Formula  System  Theory  Remark  Result
β-Si3N4(0001) with surface densities of 6.0 NH2/nm² and 6.0 NH/nm²  etch step (*N)2(*NH)Si(NH2) + HCl(g) + H2O(g) → (*N)2(*NH)SiCl + H2O(g) + NH3(g) (HCl replacing NH2, with H2O as the proton's relay), 1.50 nm² cell  HSE06-D3(BJ)//r2SCAN+rVV10  not checked against measurements; a proton is already shared or passed in the adsorbed state  total co-adsorption energy of the two molecules in the initial state, negative for binding -1.78 eV
a-SiO2 (4.1 OH/nm²)  etch step (*O)SiF3 + HCl(g) + NH3(g) → *OH + NH3(g) + SiClF3(g) (HCl breaking the last Si-O back bond, with NH3 as the proton's relay; once the site has reacted with 2 HF), at the Si that starts bonded to F at 1.56, F at 1.57, F at 1.57 and O at 1.60 Å, whose 1.60 Å bond breaks, 1.45 nm² cell  r2SCAN+rVV10  not checked against measurements; a proton is already shared or passed in the adsorbed state; one patch of a glass that a learned potential made; one site of one small amorphous model; the surface is metastable, as it has a lower form  energy change on co-adsorbing the two unreacted molecules (negative means bound) -1.84 eV